With DFT-r2SCAN, we obtain for PdPtRh<sub>6</sub> (C2/m, no. 12) an interband ε<sub>2</sub> at 0.5 eV of 218, an interband ε<sub>2</sub> at 0.75 eV of 92, an interband ε<sub>2</sub> at 1 eV of 66, an interband ε<sub>2</sub> at 1.25 eV of 52, an interband ε<sub>2</sub> at 1.5 eV of 43 and an interband ε<sub>2</sub> at 2 eV of 28.
With DFT-r2SCAN, we obtain for CaFe3Si2 (P63/mmc) an interband ε<sub>2</sub> at 0.5 eV of 43, an interband ε<sub>2</sub> at 0.75 eV of 19, an interband ε<sub>2</sub> at 1 eV of 19, an interband ε<sub>2</sub> at 1.25 eV of 20, an interband ε<sub>2</sub> at 1.5 eV of 17 and an interband ε<sub>2</sub> at 2 eV of 11.
Calculations on Ga<sub>2</sub>GeTa<sub>5</sub> (I4/mcm, no. 140) with DFT-r2SCAN yield an interband ε<sub>2</sub> at 0.5 eV of 71, an interband ε<sub>2</sub> at 0.75 eV of 40, an interband ε<sub>2</sub> at 1 eV of 28, an interband ε<sub>2</sub> at 1.25 eV of 29, an interband ε<sub>2</sub> at 1.5 eV of 23 and an interband ε<sub>2</sub> at 2 eV of 22.
Calculations on TaPd6Ga (P4/mmm) with DFT-r2SCAN yield an interband ε<sub>2</sub> at 3 eV of 20 and an interband ε<sub>2</sub> at 5 eV of 7.3.
Calculations on CuZn<sub>4</sub>Zr<sub>5</sub> (P4/mmm, no. 123) with DFT-r2SCAN yield an interband ε<sub>2</sub> at 3 eV of 15 and an interband ε<sub>2</sub> at 5 eV of 7.2.
With DFT-r2SCAN, we obtain for LaCuPb (P63/mmc) an interband ε<sub>2</sub> at 0.5 eV of 9.1, an interband ε<sub>2</sub> at 0.75 eV of 12, an interband ε<sub>2</sub> at 1 eV of 43, an interband ε<sub>2</sub> at 1.25 eV of 35, an interband ε<sub>2</sub> at 1.5 eV of 28 and an interband ε<sub>2</sub> at 2 eV of 13.
Calculations on Sc2TaRh3 (Cmmm) with DFT-r2SCAN yield an interband ε<sub>2</sub> at 0.5 eV of 67, an interband ε<sub>2</sub> at 0.75 eV of 38, an interband ε<sub>2</sub> at 1 eV of 26, an interband ε<sub>2</sub> at 1.25 eV of 19, an interband ε<sub>2</sub> at 1.5 eV of 17 and an interband ε<sub>2</sub> at 2 eV of 12.
With DFT-r2SCAN, we obtain for InPd<sub>4</sub>Sc<sub>5</sub> (P4/mmm, no. 123) an interband ε<sub>2</sub> at 0.5 eV of 33, an interband ε<sub>2</sub> at 0.75 eV of 20, an interband ε<sub>2</sub> at 1 eV of 19, an interband ε<sub>2</sub> at 1.25 eV of 15, an interband ε<sub>2</sub> at 1.5 eV of 11 and an interband ε<sub>2</sub> at 2 eV of 8.8.